the aqueous cleavage of the Si-O bond of Si(OSiH3)2(O⁻)-OSiH3 (a cluster model of SiO2 in an alkali) by OH⁻ (plus 3 explicit H2O, etchant conc. 1 M, proceeding associatively) was studied in ωB97M-V/C-PCM//B3LYP-D4 (remark: this method missed its lab check; continuum solvation is poor at so high a charge), where its ΔG‡ at 25 °C (maximum rise in G from the reactants or any prior minimum) equals 76.4 kJ mol⁻¹ and its log10 of the per-bond transition state theory rate in s⁻¹ at 25 °C in 1 M etchant equals -0.6.
A surface Cu atom (bonded to 9 Cu, and to Ga and I of the adsorbate; level with the adsorbate-free surface's top heavy atom) beside reacted GaI3 (split into GaI (on Cu) and 2 × I (on Cu)) on clean Cu(111) surface (adsorbate coverage of 1.14 per nm²) was studied in RPBE ΔSCF on r2SCAN+rVV10 geometries (remark: its lab check passed, but had no case like this; other products may be lower), where its Cu 2p3/2 binding energy (referenced to the Fermi level, calibrated to one measured line) equals 932.79 eV and its ΔBE(Cu 2p3/2) vs. the substrate peak equals -0.02 eV.
Within rev-vdW-DF2 on r2SCAN+rVV10 geometries, one H<sub>2</sub>S molecule on free-standing graphene with a six-atom pore (one ring) (dissociatively chemisorbed) (remark: one such state, which may not be the lowest) is found to have a magnitude of the largest atomic moment opposing the main one, in its PAW sphere of 0.52 μ_B and a maximum local moment magnitude, PAW-sphere integrated of 0.52 μ_B.
Within r2SCAN ΔSCF on r2SCAN+rVV10 geometries, a C atom (in C4H11NSi; bonded to 2 H and Si, and to Si of the surface) of reacted SiMe3(NMe2) (split into C4H11NSi (on N and Si), H (on N) and CH3 (on Si)) on bare (0001) β-Si<sub>3</sub>N<sub>4</sub> (adsorbate coverage of 0.67 per nm²) (remark: not checked against measurements; the surface is metastable, as it has a lower form; other products may be lower) is found to have a C 1s CLS (reference: C bonded to 3 H and 1 Si in gaseous TMSDMA) of -0.12 eV.
Within r2SCAN meta-GGA, an In atom (bonded to 6 O; 3.71 Å from the defect) at an O vacancy with one H 3.5 Å away (charge -1; as H on metal; the missing O was bonded to 3 In and 1 Zn; the metals nearest to the vacant site are In at 1.9 Å, In at 2.2 Å, In at 2.2 Å, In at 2.4 Å and Zn at 2.9 Å) in a-In–Ga–Zn–O with cation ratio In:Ga:Zn = 4:2:3 (remark: such values missed their lab check, which had only other elements; a learned potential made the glass; it may ionize in a larger cell; metals trap two of the electrons, and in HSE06 such forms are almost never as stable as charge +1) is found to have a ¹¹⁵In nuclear quadrupole coupling constant (C_Q) of 63 MHz and an EFG asymmetry parameter η of 0.47.
Within r2SCAN meta-GGA, Al on Zn's site next to interstitial H in zinc-blende ZnS in F-43m (charge 0, C3v symmetry, local vibrational mode: the 5th highest of 5, in a phonon gap) (remark: its lab check passed, but had no case like this) is found to have an isotopic shift of the harmonic frequency on replacing ³²S with ³⁴S at one site 2.58 Å from the Al atom of the defect of -1.9 cm⁻¹.
substitutional S_Si at the coincidence boundary between B20 CoSi (001) and bcc Ta (110) (Si-site substitution (most open site), one solute atom every 1.15 nm², 6:15 lattice match of surface cells, rotated 1°, Ta under 2.7% and -3.2% strain) was studied in r2SCAN meta-GGA (remark: not checked against measurements; an idealized interface, with no sites tried inside the Ta; r2SCAN probably overstates its magnetism; the host has moments that may be an artifact; the interface was relaxed in a higher electronic state), where its solute segregation energy, referenced to a substitutional site in bulk CoSi (negative values favour segregation) equals -1.71 eV.
Within harmonic transition-state theory on r2SCAN+rVV10//rev-vdW-DF2, the reaction Ti(cyclo[CCHCHCHCH])* → Ti* + cyclo[CCHCHCHCH]* on Al-terminated γ-TiAl(110) precovered with 15.3 Al per nm² (periodic surface cell of 1.37 square nanometres) (remark: the same calculation in rev-vdW-DF2 missed its lab check on clean surfaces' barriers; the energy of spin polarization is rev-vdW-DF2's; the barrier may be far too high, as the path may not begin at the reactant's lowest pose; only an estimate, as no saddle converged; the slab's lower magnetic state isn't used) is found to have a log10 of the reverse rate constant in s⁻¹ at 300 °C, per site at unit coverages of 11.0.
Within HSE06 on r2SCAN+rVV10 geometries, the 2H polytype of MoSe<sub>2</sub> (P63/mmc) with fluorine replacing 6.25% of the selenium (2.0×10²¹ dopant atoms per cm³) (no SOC, bulk layered, periodic neutral dopants at the undoped r2SCAN+rVV10 lattice constants, m site) (remark: not checked against measurements; another form is close in energy, and other methods may prefer it; the conduction band edge is ill-defined) is found to have a change in energy on doping of the lowest component of the split majority-spin conduction band edge of -0.078 eV, a spectral weight of the lowest sublevel of the split conduction band edge (majority spin) of 28 %, a dopant-induced energy shift of the second-lowest level arising from conduction-band-edge splitting in the majority-spin channel of 0.000 eV, a spectral weight of the second-lowest component of the split conduction band edge, spin majority of 19 %, a majority-spin shift of the third-lowest conduction-band-edge sublevel upon doping of 0.111 eV and a majority-spin spectral weight of the third-lowest split conduction-band-edge level of 18 %.
Within HISS, H at an interstitial site in amorphous In-W-Zn oxide (In:W:Zn = 3:1:2 at. ratio) (number of atoms: 155, sample index: 4, Fermi level: CBM, reference: ½H<sub>2</sub>) (remark: a learned potential made the glass; the activation energy is too high, to judge by measurements on In-Ga-Zn oxides) is found to have an E<sub>form</sub>,min + E<sub>mig</sub> (long-range), charge +1 of 0.95 eV.
CH<sub>2</sub>CH(CH<sub>2</sub>)O(a) → CH<sub>2</sub>CH(CH)O(a) + H(a) on the Rh(100) facet was studied in optB88-vdW//rev-vdW-DF2 (remark: the same calculation in rev-vdW-DF2 missed its lab check), where its E<sub>TS</sub> − E<sub>IS</sub>, with the adsorbed reactant as initial state equals 0.75 eV.
A Ga atom (bonded to 4 O and 1 H; to 5 O without the defect; 1.75 Å from the defect) at an O vacancy holding two H (charge +2; as one H on metal and a hydroxyl; the missing O was bonded to 2 Ga and 1 Zn; nearest metals Ga at 1.8 Å, Ga at 1.9 Å, Zn at 3.2 Å, Ga at 3.4 Å and Ga at 3.5 Å) in Ga-Zn-O in the amorphous phase (Ga:Zn at. ratio 2:1) was studied in LAK on r2SCAN geometries (remark: such values missed their lab check; a learned potential made the glass), where its C_Q (e²qQ/h) of ⁷¹Ga equals 16.8 MHz.
Within rev-vdW-DF2, an ordered monolayer of the carboxylic acid C7HF5O2 (R-COOH → RCOO* + ½ H2, R = pentafluorophenyl) on bare Ru(0001) (2.65 molecules per nm², 1 per cell) (remark: not checked against measurements) is found to have a reaction energy per molecule relative to the uncoated surface and gas-phase molecules (negative = favorable) of -1.69 eV, an areal reaction energy ΔE/A (uncoated surface and gas as reference, ΔE < 0 favorable) of -4.5 eV/nm² and a work function of the unfunctionalized surface of 5.33 eV.
Within PBEsol on HSE06 geometries, the C<sub>O</sub>–C<sub>O</sub> pair in monoclinic zirconium(IV) oxide (charge +1, spin 1/2, on the O site with 3 Zr at a mean 2.09 Å and the O site with 3 Zr at a mean 2.09 Å, about C1 symmetry, nucleus: Zr with 6 O at 2.06 to 2.22 Å and 1 C at 2.38 Å, 2.38 Å from the atom with the most spin) (remark: not checked against measurements) is found to have a C<sub>Q</sub>(⁹¹Zr) of -46.6 MHz.
near-interface V_O in a HfO<sub>2</sub>/SiO<sub>2</sub>/Si(001) heterostructure (0.8 Å on the a-SiO<sub>2</sub> side of interface 3, the second one between SiO<sub>2</sub> and HfO<sub>2</sub>, at a site bonded to 2 Hf + 1 Si) was studied in HSE06 hybrid DFT (remark: one site in one model), where its total spin magnetic moment (q = +2) equals 0.00 μ_B and its shortest distance between Hf atoms on opposite sides of the vacancy, charge state +2 equals 3.54 Å.
Mg on Al's site next to Zr on Al's site in wurtzite AlN in P63mc (charge +1, spin 1/2, about Cs symmetry, nucleus: N with 4 Al at 1.89 Å, 2.89 Å from the atom with the most spin, mean of 2 alike) was studied in r2SCAN on HSE06 geometries (remark: in a test radical the isotropic part was over 25% off the all-electron value), where its isotropic ¹⁴N hfcc equals 3.86 MHz and its nitrogen-14 anisotropic hyperfine parameter (A∥ − a)/2 equals 3.65 MHz.